Simulation summary

- reaction Ir(EtCp)(cod)* + O* → Ir(cyclo[CH2CH2CHCHCH2CHCHCH])(EtCp)* + OH* on Ir(100), cod: 1,5-cyclooctadiene: optB88-vdW//rev-vdW-DF2 (remark: this method puts whole depositions too far uphill; an adsorbate's ring lies on the surface, and has nearly left its metal) reaction energy with each species adsorbed separately -2.92 eV
- Zn2SiO4 glass, reaction Si-O + CH3OH → Si-OCH3 + H-O of one molecule with one Si-O bond, local environment of one typical 1.66 Å bond: 4 O around the attacked Si, 2 Si and 1 Zn around the leaving O, whose remaining bonds make 120° and 121° with that bond: rev-vdW-DF2 on r2SCAN+rVV10 geometries (remark: the same calculation in r2SCAN+rVV10 missed its lab check on reaction energies; a learned potential made the glass; other bonds change too; the search is unsure in glasses with a metal; includes a lasting rearrangement of the glass) net reaction energy E_rxn (reference: molecule in vacuum and empty glass matrix, negative values favorable) 2.62 eV
- elementary step *N2O → *N2 + *O on Ru(0001) in the presence of 1.9 adsorbed MeCp per nm², supercell area of 1.59 nm²: rev-vdW-DF2 (remark: not checked against measurements) reaction energy with each species adsorbed separately -2.73 eV
- step in which adsorbed CoCl2 and adsorbed SiH3 react to give adsorbed CoCl and adsorbed SiH3Cl on Co/Si-terminated CoSi2(110): r2SCAN+rVV10//rev-vdW-DF2 (remark: this method puts whole depositions too far uphill) reaction energy with each species adsorbed separately 0.18 eV